DFT results

When Al$_6$AsSb$_5$(100) (C2) (thickness t = 6.4 Å) is calculated with PBEsol+D3 (remark: doubtful: it includes the strain energy of another functional's geometry), the surface energy is 0.8 J/m^2.
We ran DFT (PBEsol) on ordered ZnSn$_{0.5}$Si$_{0.5}$As$_2$(100) (I$\bar{4}$2m) (thickness t = 14.2 Å) and found that its surface energy is 0.8 J/m^2.
We ran PBEsol+D3(BJ) on Sr$_2$As(100) (I4/mmm) (thickness t = 11.9 Å) (remark: doubtful: it includes the strain energy of another functional's geometry) and found that its surface energy is 0.7 J/m^2.
We ran HISS on the (110) surface of Y2IrIn (P4/mmm) (7.3 Å film) (remark: doubtful: it includes the strain energy of another functional's geometry) and found that its surface energy is 1.1 J/m^2.